Computed values

r2SCAN+rVV10 gives the reaction In(CH3)3(g) → In(CH3)2* + CH3* (dissociative adsorption; In(CH3)2 goes to the P atom and CH3 to the Ga atom) at two bonded surface atoms (bare Ga and bare P) on pristine GaP(110) (lateral cell size 1.25 nm²) a new In-P bond length in the product of 2.54 Å and a new C-Ga bond length in the product of 1.98 Å.